[DFT (r2SCAN)] BaPtO3 (barium platinate) (space group Pm-3m, #221): 555 nm reflectivity contrast between light polarizations = 0 points
[DFT (r2SCAN)] Sc5SiSe5 (space group Cm, #8): 555 nm reflectivity contrast between light polarizations = 11 points
[DFT (r2SCAN)] Ca2PtGe3 (space group P6/mmm, #191): 555 nm reflectivity contrast between light polarizations = 25 points
[DFT (r2SCAN)] rock-salt ScS (space group Fm-3m): 555 nm reflectivity contrast between light polarizations = 0 points